Computed values

Task: estimate the r2SCAN on HSE06 geometries result for a complex of a Sc dopant on a Ga site and a Mn dopant on a Ga site (Sc_Ga–Mn_Ga) in wurtzite gallium(III) nitride (charge 0, spin 2, about Cs symmetry, nucleus: Ga with 4 N at 1.93 to 1.96 Å, 3.22 Å from the atom with the most spin, mean of 2 alike).
Answer: quadrupole coupling eQVzz/h of ⁶⁹Ga -6.91 MHz and net spin on the atom (in its Voronoi cell) 0.014 electrons

Q: What does DD-PBE0 on HSE06 geometries give for a complex of a Ti dopant on a Ga site and a F dopant on an O site (Ti_Ga–F_O) in beta-gallia [C2/m, #12] (charge +1, spin 1/2, on the O site with 3 Ga at a mean 1.91 Å and the Ga site with 6 O at a mean 2.00 Å, about C1 symmetry, nucleus: Ga with 4 O at 1.82 to 1.87 Å, 3.39 Å from the atom with the most spin)?
A: The quadrupole coupling eQVzz/h of ⁶⁹Ga is 16.7 MHz and the net spin on the atom (in its Voronoi cell) is 0.001 electrons.